Simulation summary

At the LAK on r²SCAN geometries level, an O atom (bonded to 3 In; 3.95 Å from the defect) at interstitial H (charge -1; as a hydroxyl; nearest metals In at 2.4 Å, In at 2.6 Å, In at 2.8 Å, In at 2.8 Å and In at 3.5 Å) in amorphous In-Ga mixed oxide with a molar In-to-Ga ratio of 3:1 (remark: such values missed their lab check; a learned potential made the glass; it may ionize in a larger cell; metals trap two of the electrons, and in HSE06 such forms are almost never as stable as charge +1; includes a lasting rearrangement of the glass) shows an oxygen-17 quadrupolar coupling C_Q of 3.64 MHz. According to HSE06 on r²SCAN geometries, an O atom (bonded to 2 In, 1 Ga and 1 Zn at 1.89 to 2.24 Å) in amorphous indium gallium zinc oxide with an atomic ratio of In:Ga:Zn = 2:3:1 (pristine, quenched model 4) (remark: such values missed their lab check; a learned potential made the glass) has an oxygen-17 quadrupolar coupling C_Q of 3.10 MHz.